DFT results

| compound | space group | method | remark | mean distance from the Ca site to its 4 nearest neighbours [Å] |
|---|---|---|---|---|
| CaAl2SeTe3 | P1 | PBEsol | doubtful: the cells may differ in a second way, such as a distortion that only some of them made, so their differences needn't come from the stated change | 3.116 |
| CaZn3Te4 | Pm | r2SCAN | - | 2.985 |
| ZnCd3Ca2O6 | C2, #5 | PBEsol | - | 2.211 |